First-principles data

compound	case	theory	mean Bader charge of Y [e]	mean Bader charge of Hf [e]	mean Bader charge of Zr [e]	mean Bader charge of O [e]
Y-doped tetragonal (P42/nmc) Hf0.5Zr0.5O2 with Y on 6.25% of cation sites and compensating vacancies on 1.56% of O sites	Hf15Zr15Y2O63 SQS supercell, one configuration, matched to the polar phase's (001) plane at -2% biaxial strain, own lowest-energy orientation	r2SCAN+rVV10	2.26	2.73	2.70	-1.36